Compound & Symmetry & System & Method & Remark & Result \\
\hline
Nb₂SiSe₂ & R-3m & - & r2SCAN+D3(BJ) & - & atomic volume 20 Å³/atom \\
tungsten molybdenum cobalt silicide (W₂MoCo₂Si₄) & P3m1 & - & DFT (r2SCAN) & - & bulk modulus B0 199 GPa \\
C₈H₆Se₂ & P2₁/c & lattice fixed to that of C₈H₆S₂ & optB88-vdW & - & effective mass of electrons 2.08 mₑ \\
Sr2CoB2O6 & C2/m & -1.5% biaxial strain in the (001) plane & PET-OMat-S (machine-learned potential) & - & E(ε) − E(0) 4.167 meV per atom; mean in-plane stress σ∥ (positive = tensile) -3.876 GPa \\
SrB₂S₄ & Cccm & - & PET-MAD-S 1.6 (machine-learned potential) & - & Debye temperature (elastic) 401.0 K \\
ordered Hf₁.₅Ti₀.₅Pt₃ & Amm2 & - & DFT (PBEsol) & - & E_form -1.1 eV per atom \\
Ni2In & Fd-3m & - & rSCAN & - & DOS within ~0.2 eV of EF 1.179 states/eV per atom \\
NbMo & Imm2 & - & TPSS & doubtful: it includes the strain energy of another functional's geometry & E_form -0.1 eV per atom \\
C₆H₈As₂ & P2₁/c & 4 GPa & PBEsol+D3(BJ) & - & calculated Eg^dir 0.860 eV \\
C₂N₂O & Pbca & - & HSE06+D3(BJ) & - & effective mass of electrons 0.83 mₑ \\
Al-Mo compound AlMo & I4₁/amd & - & RPA@r2SCAN & - & E_form -0.2 eV per atom \\
FeCoPI & - & sheet, +3% biaxial strain in its plane & MACE-MPA-0 (machine-learned potential) & - & E(ε) − E(0) 10.14 meV per atom; mean in-plane 2D stress (positive = tensile) 1.500 N/m \\